Simulation summary

1. Mn2Pd3Au4 (C2/m): r2SCAN mean Bader basin volume (Mn) 11.0 Å³, mean Bader basin volume (Pd) 16.2 Å³, mean Bader basin volume (Au) 18.5 Å³
2. Na2UF6 (P-3): r²SCAN+U mean Bader basin volume (Na) 8.4 Å³, mean Bader basin volume (U) 15.0 Å³, mean Bader basin volume (F) 13.8 Å³
3. Fe2Ni5 (C2/c): r2SCAN mean Bader basin volume (Fe) 10.4 Å³, mean Bader basin volume (Ni) 11.2 Å³
4. Fe4OF7 (Cmc21): r²SCAN+U mean Bader basin volume (Fe) 9.3 Å³, mean Bader basin volume (O) 14.2 Å³, mean Bader basin volume (F) 13.3 Å³
5. YMgGe (I4/mmm): r2SCAN mean Bader basin volume (Y) 17.4 Å³, mean Bader basin volume (Mg) 8.7 Å³, mean Bader basin volume (Ge) 38.5 Å³
6. ordered Mg0.4Zn0.6 (Fdd2): r2SCAN mean Bader basin volume (Mg) 7.2 Å³, mean Bader basin volume (Zn) 24.4 Å³
7. Ta4Rh5Ir4 (I4/m): r2SCAN mean Bader basin volume (Ta) 12.1 Å³, mean Bader basin volume (Rh) 15.3 Å³, mean Bader basin volume (Ir) 17.7 Å³
8. Cs2Li2PaS4 (C2/m): r²SCAN+rVV10 mean Bader basin volume (Cs) 36.4 Å³, mean Bader basin volume (Li) 3.5 Å³, mean Bader basin volume (Pa) 20.4 Å³, mean Bader basin volume (S) 34.1 Å³
9. Be2(AsO4)(OH)·2H2O (P2_1/c): r²SCAN+rVV10 mean Bader basin volume (Be) 1.4 Å³, mean Bader basin volume (H) 1.7 Å³, mean Bader basin volume (As) 7.6 Å³, mean Bader basin volume (O) 17.0 Å³
10. LaPt2Ge2 (P2_1/m): r2SCAN mean Bader basin volume (La) 21.0 Å³, mean Bader basin volume (Pt) 22.7 Å³, mean Bader basin volume (Ge) 15.6 Å³
11. AuIr5S8 (F-43m): r2SCAN mean Bader basin volume (Au) 23.3 Å³, mean Bader basin volume (Ir) 16.8 Å³, mean Bader basin volume (S) 17.5 Å³
12. Cd2VCl6 (R-3): r²SCAN+U+rVV10 mean Bader basin volume (Cd) 16.3 Å³, mean Bader basin volume (V) 11.2 Å³, mean Bader basin volume (Cl) 28.2 Å³
13. TbPt2In (P63/mmc): r2SCAN mean Bader basin volume (Tb) 16.1 Å³, mean Bader basin volume (Pt) 23.4 Å³, mean Bader basin volume (In) 17.9 Å³
14. Ra2SnO4 (I4/mmm): r2SCAN mean Bader basin volume (Ra) 27.1 Å³, mean Bader basin volume (Sn) 9.9 Å³, mean Bader basin volume (O) 14.5 Å³
15. Au12Ge (Im-3): r2SCAN mean Bader basin volume (Au) 18.3 Å³, mean Bader basin volume (Ge) 13.1 Å³
16. Pd2Pt8Ga (C2/m): r2SCAN mean Bader basin volume (Pd) 14.0 Å³, mean Bader basin volume (Pt) 16.0 Å³, mean Bader basin volume (Ga) 9.9 Å³
17. Sr2LuRuO6 double perovskite: r2SCAN mean Bader basin volume (Sr) 16.3 Å³, mean Bader basin volume (Lu) 11.3 Å³, mean Bader basin volume (Ru) 9.7 Å³, mean Bader basin volume (O) 13.3 Å³
18. K4La3CeTe8 (R-3m): r²SCAN+rVV10 mean Bader basin volume (K) 22.6 Å³, mean Bader basin volume (La) 23.8 Å³, mean Bader basin volume (Ce) 23.2 Å³, mean Bader basin volume (Te) 53.3 Å³
19. Ra2YbB6O12 (R-3): r2SCAN mean Bader basin volume (Ra) 28.2 Å³, mean Bader basin volume (Yb) 14.8 Å³, mean Bader basin volume (B) 1.6 Å³, mean Bader basin volume (O) 16.0 Å³
20. Re2O5(SO4)2 (Pba2): r²SCAN+rVV10 mean Bader basin volume (Re) 9.4 Å³, mean Bader basin volume (S) 3.6 Å³, mean Bader basin volume (O) 15.3 Å³
21. Y4CSe3 (Cmmm): r2SCAN mean Bader basin volume (Y) 15.5 Å³, mean Bader basin volume (C) 22.7 Å³, mean Bader basin volume (Se) 31.1 Å³
22. ZrO2 (C2/m): r2SCAN mean Bader basin volume (Zr) 10.7 Å³, mean Bader basin volume (O) 16.5 Å³
23. FrSr2Nb3O10 (P4/mmm): r2SCAN mean Bader basin volume (Fr) 37.4 Å³, mean Bader basin volume (Sr) 15.9 Å³, mean Bader basin volume (Nb) 9.2 Å³, mean Bader basin volume (O) 14.5 Å³
24. Pt2SnSe6 (C2/m): r²SCAN+rVV10 mean Bader basin volume (Pt) 17.6 Å³, mean Bader basin volume (Sn) 16.7 Å³, mean Bader basin volume (Se) 26.6 Å³
25. Cs2UBr5F (Cm): r²SCAN+U mean Bader basin volume (Cs) 41.0 Å³, mean Bader basin volume (U) 19.6 Å³, mean Bader basin volume (Br) 42.3 Å³, mean Bader basin volume (F) 19.2 Å³
26. orthorhombic WO2 (Pnma): r²SCAN+U mean Bader basin volume (W) 10.2 Å³, mean Bader basin volume (O) 11.3 Å³
27. RbMnGaF6 (P312): r²SCAN+U mean Bader basin volume (Rb) 27.2 Å³, mean Bader basin volume (Mn) 10.5 Å³, mean Bader basin volume (Ga) 6.5 Å³, mean Bader basin volume (F) 16.2 Å³
28. Sc6GaS4 (Cmcm): r2SCAN mean Bader basin volume (Sc) 12.4 Å³, mean Bader basin volume (Ga) 34.5 Å³, mean Bader basin volume (S) 24.5 Å³
29. PdCrTiO6 (P4_2nm): r2SCAN mean Bader basin volume (Pd) 10.8 Å³, mean Bader basin volume (Cr) 6.8 Å³, mean Bader basin volume (Ti) 6.8 Å³, mean Bader basin volume (O) 11.2 Å³
30. EuPdTeO6 (P312): r2SCAN mean Bader basin volume (Eu) 17.0 Å³, mean Bader basin volume (Pd) 11.9 Å³, mean Bader basin volume (Te) 8.6 Å³, mean Bader basin volume (O) 14.0 Å³
31. CaRuO3 (calcium ruthenium trioxide) (Pnma): r2SCAN mean Bader basin volume (Ca) 11.0 Å³, mean Bader basin volume (Ru) 10.6 Å³, mean Bader basin volume (O) 11.7 Å³
32. Pd6Sn2Te (P-62m): r2SCAN mean Bader basin volume (Pd) 17.3 Å³, mean Bader basin volume (Sn) 16.7 Å³, mean Bader basin volume (Te) 18.9 Å³